Q: What does GGA-PBEsol give for the (10-10) surface of TaMoN2 (P-3m1) (9.9 Å film)?
A: The avg. NN distance r_NN is 2.131 Å, the geometric slab thickness excluding atomic radii is 8.715 Å and the minimum nearest-neighbour distance is 2.088 Å.

Q: What does MACE-MPA-0+D3(BJ) (machine-learned potential) give for a two-dimensional crystal of monoclinic indium monoselenide (1 layer)?
A: The enthalpy of formation is -0.34 eV/atom.